compound  system  functional  remark  reactant adsorption energy (negative if bound) [eV]  energy change on going from the separated reactants to the product [eV]
2×1-reconstructed Si(001), otherwise H-terminated  reaction SiHCl3(g) → SiHCl2* + Cl* (dissociative adsorption) at the two atoms of one dimer (bare Si and bare Si), 2.36 nm² slab cell  HSE06-D3(BJ)//r2SCAN+rVV10  not checked against measurements  -0.52  -2.64